gaseous Hf(NEtMe)2⁺, doublet, rearranged, cation of: bis(ethylmethylamido)hafnium
functional: ωB97X-D3(BJ)
Hirshfeld charge of the hafnium atom: 0.67 e
spin population (Hirshfeld) of the hafnium atom: 0.89

gaseous Hf(NMe2)2⁺, doublet, cation of: bis(dimethylamido)hafnium
functional: ωB97X-D3(BJ)
Hirshfeld charge of the hafnium atom: 0.84 e
Hirshfeld partial charge on each N(CH3)2 ligand: 0.08 e
spin population (Hirshfeld) of the hafnium atom: 0.93
Hirshfeld spin population of each N(CH₃)₂ group: 0.04

gaseous Hf(OH)2, name: dihydroxohafnium
functional: ωB97X-D3(BJ)
Hirshfeld charge of the hafnium atom: 0.42 e
Hirshfeld group charge of each hydroxido ligand: -0.21 e

gaseous Hf(NMe2)2(OEt), name: bis(dimethylamido)(ethoxo)hafnium
functional: ωB97X-D3(BJ)
Hirshfeld charge of the hafnium atom: 0.56 e
Hirshfeld partial charge on each N(CH3)2 ligand: -0.17 e
partial charge of the coordinated ethoxy group in the Hirshfeld scheme: -0.22 e
spin population (Hirshfeld) of the hafnium atom: 0.93
Hirshfeld spin population of each N(CH₃)₂ group: 0.02
ethoxy group spin population (Hirshfeld): 0.02

gaseous HfO2⁺, doublet, cation of: hafnium dioxide
functional: ωB97X-D3(BJ)
Hirshfeld charge of the hafnium atom: 1.50 e
lowest O Hirshfeld atomic charge: -0.34 e
highest net charge on an individual oxygen atom from Hirshfeld population analysis: -0.16 e
spin population (Hirshfeld) of the hafnium atom: -0.04
least positive Hirshfeld spin population of any oxygen atom: 0.17
highest oxygen atomic spin population (Hirshfeld): 0.88

gaseous HfCp(OH)3, name: (cyclopentadienyl)trihydroxohafnium
functional: ωB97X-D3(BJ)
Hirshfeld charge of the hafnium atom: 0.72 e
sum of Hirshfeld atomic charges over the C5H5 ligand: -0.04 e
Hirshfeld group charge of each hydroxido ligand: -0.23 e

gaseous HfCl(NH2)2⁺, singlet, cation of: diamidochlorohafnium
functional: ωB97X-D3(BJ)
Hirshfeld charge of the hafnium atom: 1.13 e
Hirshfeld charge of the chlorine atom: -0.10 e
Hirshfeld partial charge of each amido group: -0.02 e

gaseous Hf(NMe2)2(OH)⁺, singlet, cation of: bis(dimethylamido)(hydroxo)hafnium
functional: ωB97X-D3(BJ)
Hirshfeld charge of the hafnium atom: 1.04 e
algebraically smallest sum of Hirshfeld atomic charges over one N(CH₃)₂ ligand: 0.03 e
maximum Hirshfeld charge among the dimethylamido ligands: 0.07 e
sum of Hirshfeld atomic charges over the OH ligand: -0.14 e

gaseous HfF2, name: hafnium difluoride
functional: ωB97X-D3(BJ)
Hirshfeld charge of the hafnium atom: 0.54 e
Hirshfeld charge on each F atom: -0.27 e

gaseous HfCp2(OMe)⁻, singlet, anion of: bis(cyclopentadienyl)(methoxo)hafnium
functional: ωB97X-D3(BJ)
remark: more diffuse functions might bind the anion more; the ion is at best metastable
Hirshfeld charge of the hafnium atom: 0.30 e
least positive Hirshfeld charge on one cyclopentadienyl ligand: -0.49 e
most positive Hirshfeld charge on one cyclopentadienyl ligand: -0.47 e
Hirshfeld charge on the methoxy ligand: -0.35 e

gaseous Hf(MeCp)2Me⁺, singlet, cation of: methylbis(methylcyclopentadienyl)hafnium
functional: ωB97X-D3(BJ)
Hirshfeld charge of the hafnium atom: 0.72 e
Hirshfeld charge on each methylcyclopentadienyl ligand: 0.22 e
net Hirshfeld charge on the Me ligand: -0.17 e

gaseous Hf(MeCp)2Me, name: methylbis(methylcyclopentadienyl)hafnium
functional: ωB97X-D3(BJ)
Hirshfeld charge of the hafnium atom: 0.41 e
Hirshfeld charge on each methylcyclopentadienyl ligand: -0.07 e
net Hirshfeld charge on the Me ligand: -0.27 e
spin population (Hirshfeld) of the hafnium atom: 0.71
Hirshfeld spin population on each methylcyclopentadienyl ligand: 0.14
Hirshfeld spin population ρ_s(CH₃): 0.02